Calculated properties

With rev-vdW-DF2, we obtain for FeNiBr₄ (space group C2/m, no. 12) a density of states within about 0.2 eV of the Fermi level of 0.738 states/eV per atom, a spin polarisation near the Fermi level of -99.95 % and a largest spin moment on one atom of 3.489 μB.
With PW91, we obtain for TiTa (space group P4/mmm, no. 123) a density of states within about 0.2 eV of the Fermi level of 1.564 states/eV per atom.